{"formula": "HfSiC2", "sg": "P3m1", "xc": "DFT-PBE", "average electron effective mass [mₑ]": 0.60}
{"formula": "GaIn₅P₂Sb₄", "sg": "No. 8", "case": "-2% biaxial strain in the (001) plane", "xc": "DFT-PBE", "d_max from In to its first coordination shell [Å]": 2.855, "strain perpendicular to the (001) plane [%]": 1.231}